Simulation summary

[HSE06 ΔSCF on r²SCAN+rVV10 geometries] hydroxylated wz-ZnO(0001) (5.6 μ-OH nm⁻²), surface Zn atom (bonded to 4 O; 1.2 Å below the adsorbate-free surface's top heavy atom) beside intact adsorbed H2S, coverage 0.92 per nm² (remark: its lab check passed, but had no case like this; the slab has an unscreened polarization field; the slab's own field lowers the top's lines by roughly 0.2 eV against the substrate's; its calibration, in a metal, may not carry over; at best metastable, as a reacted form is lower; a bond of the surface opens): Zn 2p3/2 binding energy (referenced to the vacuum level of the adsorbate-free surface, calibrated to one measured line) = 1024.14 eV